zinc-blende BP in F-43m, #216, neutral B-on-P antisite defect, 54-atom cell
functional: GGA-PBE
mean outward NN displacement Δr around the defect: -0.133 angstrom
maximum atomic displacement in the host lattice: 0.133 angstrom

Mg3H2Cl4 in I4/mmm, neutral Mg vacancy (6-fold site), 36-atom cell
functional: GGA-PBEsol
mean outward NN displacement Δr around the defect: -0.304 angstrom
maximum atomic displacement in the host lattice: 0.304 angstrom

K2AgBi in Cmcm, #63, neutral Bi vacancy defect, 32-atom cell
functional: GGA-PBE
mean outward NN displacement Δr around the defect: -0.089 angstrom
maximum atomic displacement in the host lattice: 0.239 angstrom

HfSnS4 in P-3m1, neutral S vacancy (next to 3 Sn), 24-atom cell
functional: PBE+D3(BJ)
mean outward NN displacement Δr around the defect: 0.001 angstrom
maximum atomic displacement in the host lattice: 0.684 angstrom